First-principles data

| formula | symmetry | case | theory | remark | ionization energy [eV] |
|---|---|---|---|---|---|
| half-Heusler NiSbSc | - | (100) facet, ScSb-terminated, with Ni beneath, from the bulk band edges | DFT-HSE06 | - | 3.71 |
| B7Mg | Imma | (110) facet, terminated by a half layer of B, with Mg beneath, from the bulk band edges | DFT-HSE06 | - | 4.80 |
| Ag2CdZn3Ga2S8 | P1 | (001) surface, ending in AgGaS2 over S, from the bulk band edges | DFT-HSE06 | - | 6.57 |
| BaF5Y | C2/c | (010) facet, terminated by 2 F, with Ba beneath, from the bulk band edges | DFT-HSE06 | - | 8.38 |
| C6H12Ga4O18P6 | P-1 | (010) facet, Ga-terminated, with O beneath, from the bulk band edges | r²SCAN+rVV10 | - | 7.84 |
| AsO5Sb | P212121 | (011) facet, O-terminated, with O, As and O beneath, from the bulk band edges | DFT-HSE06 | - | 9.78 |
| As2Ba2Ge | P21/c | (010) facet, Ba-terminated, with Ba and 2 As beneath, from the bulk band edges | r²SCAN+rVV10 | - | 2.69 |
| CoCuF4 | Cmmm | (110) facet, F-terminated, with Cu beneath, from the bulk band edges | r²SCAN+U | - | 7.01 |
| Al4BaO12Sb2 | I4/m | (101) facet, Al-terminated, with 2 O beneath, from the bulk band edges | DFT-r2SCAN | - | 6.34 |
| As2GeTe4 | R-3m | (0001) facet, Te-terminated, with As beneath, from the bulk band edges | r²SCAN+rVV10 | - | 4.60 |
| Cu2S2SeSi | Imm2 | (010) facet, Cu-terminated, with S beneath, from the bulk band edges | DFT-r2SCAN | - | 4.65 |
| BeSiSb2 | I-42d | (101) surface, ending in half a plane of Sb over Be, from the bulk band edges | r²SCAN+rVV10 | - | 4.44 |
| CCsFO3Pb | P-6m2 | (10-10) facet, Cs-terminated, with 2 O beneath, from the bulk band edges | DFT-r2SCAN | - | 3.62 |
| melilite-type Ba2Ge2OS6Zn | - | (201) facet, S-terminated, with S, S and Ge beneath, from the bulk band edges | DFT-r2SCAN | - | 6.47 |
| K2Te3 | Pnma | (201) facet, terminated by 2 Te, with Te beneath, from the bulk band edges | DFT-HSE06 | - | 4.63 |
| AlGdO3 | R-3c | (11-20) facet, terminated by 2 O, with O beneath, from the bulk band edges | DFT-r2SCAN | - | 7.04 |
| MgO2Zn | P3m1 | (11-20) facet, MgO2Zn-terminated, with MgO2Zn beneath, from the bulk band edges | DFT-HSE06 | - | 6.30 |
| Ag2GeHgSe2Te2 | C2 | (001) facet, terminated by a half layer of Hg, with Te beneath, from the bulk band edges | DFT-HSE06 | - | 5.31 |
| CaNiO7P2 | P-1 | (101) facet, terminated by 2 O, with Ni beneath, from the bulk band edges | r²SCAN+U | - | 7.98 |
| Cu2ZnGeTeS3 | Cm | (010) surface, ending in ZnGeTeS over Cu, from the bulk band edges | DFT-HSE06 | - | 5.71 |
| BiCaO6SrY | P-1 | (100) facet, O-terminated, with O, O and Ca2YBi beneath, from the bulk band edges | DFT-HSE06 | - | 6.98 |
| Pr2TiO5 | Pnma | (110) surface, ending in 2 O (out of 3 O) over O (out of 3 O) and Ti, from the bulk band edges | DFT-r2SCAN | 4f levels left out | 5.75 |
| K2CdCr2O8·2H2O | P-1 | (001) facet, H-terminated, with 2 O beneath, from the bulk band edges | DFT-r2SCAN | - | 7.36 |
| Ba4CaS5 | R-3m | (10-110) facet, Ba4CaS5-terminated, with Ba4CaS5 beneath, from the bulk band edges | r²SCAN+rVV10 | - | 4.62 |
| Nb3S6Y | P63/mcm | (10-11) facet, terminated by a half layer of Nb, with S, S, Nb, S and Y beneath, from the bulk band edges | DFT-r2SCAN | - | 4.24 |
| CuPt-ordered AlAs2Ga | - | (11-20) facet, AlAs2Ga-terminated, with AlAs2Ga beneath, from the bulk band edges | DFT-r2SCAN | - | 5.35 |
| In3GaSb4 | P-43m | (100) surface, ending in half a plane of In over 2 Sb, from the bulk band edges | r²SCAN+rVV10 | - | 4.42 |
| Fe2SSe3 | Pm | (100) facet, S-terminated, with Fe beneath, from the bulk band edges | DFT-HSE06 | - | 5.86 |
| Be4CdTe5 | I-4m2 | (1110) facet, Te-terminated, with CdBe4Te3 beneath, from the bulk band edges | DFT-HSE06 | - | 5.42 |
| Cu2In2STe3 | C2 | (110) facet, Te-terminated, with In beneath, from the bulk band edges | DFT-HSE06 | - | 5.25 |
| Cd4Te2SeS | I-42m | (110) surface, ending in Cd2SeS over Cd2Te2, from the bulk band edges | DFT-HSE06 | - | 5.83 |
| CaSi(PO4)2 | C2/m | (11-2) surface, ending in O over O, from the bulk band edges | DFT-r2SCAN | - | 8.14 |